Simulation summary

With r2SCAN, we obtain for hexagonal Nb4BaO11 in P6_322 an atomic volume of 13.5 Å3/atom. With r2SCAN, we obtain for monoclinic Nb3O7F in Cm an atomic volume of 12.3 Å3/atom.